Calculated properties

With r²SCAN+rVV10, we obtain for a substrate-free HfO2 film 8 cation layers thick, cut parallel to the (110) plane of the monoclinic P21/c crystal (1×2 cell, bare) (remark: not checked against measurements) an effective co-ordination number of cation layer 1, counting inwards from each face and averaging the two of 5.3, an effective co-ordination number of cation layer 2, counting inwards from each face and averaging the two of 6.5, an effective co-ordination number of cation layer 3, counting inwards from each face and averaging the two of 6.7 and an effective co-ordination number of cation layer 4, counting inwards from each face and averaging the two of 6.7.